1. AgBC4N4 (space group P-43m, no. 215), Cl on the C site, 3.57% Cl doping: HSE calculated widest gap near the Fermi level 3.128 eV, calculated gap between filled and empty levels 3.128 eV, net spin moment of the cell 1 μB, largest spin moment on one atom 0.604 μB
2. Li2RaSnSe4 (space group I-42m, no. 121), (100) surface plane, 10.7 Å thick film: SCAN electron affinity 3.88 eV
3. V2HfMoO8 (space group Cmm2, no. 35), (010) surface plane, 10.0 Å thick film: r²SCAN work function 5.15 eV
4. wurtzite ZnO (space group P63mc), Cr substituting for Zn, 1 in 24: HSE (remark: doubtful: the moment doesn't fit the electron count, so bands are partly filled on this k-mesh) calculated widest gap near the Fermi level 1.168 eV, calculated gap between filled and empty levels 0.000 eV, net spin moment of the cell 3.75 μB, largest spin moment on one atom 3.410 μB; vs observed: undoped ZnO (P63mc): band gap 3.34 eV
5. Sc4InC2S (space group P-6m2, no. 187), (11-20) surface plane, 6.7 Å thick film: HSE density of states within about 0.2 eV of the Fermi level 0.187 states/eV per atom
6. Na2HgSnSe4 (space group I-4), (100) surface, 16.8 Å film: GGA-PBEsol electron affinity 4.38 eV
7. Tl4InI5 (space group Immm, no. 71), (010) surface plane, 3.4 Å thick film: r²SCAN electron affinity 2.47 eV
8. Mg2CuNiGe2 (space group Ibam, no. 72), (010) surface plane, 6.2 Å thick film: OFR2 (remark: doubtful: it includes the strain energy of another functional's geometry) surface energy 0.92 J/m2
9. VSiGe (space group P3_212, no. 153): OFR2 calculated band gap 0.00 eV
10. V11Mo (space group Immm, no. 71): r2SCAN-L density of states within about 0.4 eV of the Fermi level 1.555 states/eV per atom
11. Fr2HCl (space group R-3m, no. 166): GGA-PBEsol mean electron mass 0.43 m_e
12. Bi2Ge2O7 (space group C2/m, no. 12): HSE energy of formation -1.52 eV/atom
13. ordered Mg0.5Zn0.5Ga2O4 (space group C2/m, no. 12), Si on the Ga site (4-fold site), site fraction 1/8: SevenNet-l3i5 (machine-learned potential) substitution energy -0.71 eV
14. KLiO (space group Cmce, no. 64), (110) surface plane, 12.8 Å thick film: HSE electron affinity 0.80 eV
15. lithium niobite (LiNbO2): HSE calculated widest gap near the Fermi level 2.445 eV, calculated gap between filled and empty levels 2.445 eV
16. Zr4Sb2AsP (space group P-3m1), (11-20) surface, 7.7 Å film: SOGGA (remark: doubtful: it includes the strain energy of another functional's geometry) surface energy 1.73 J/m2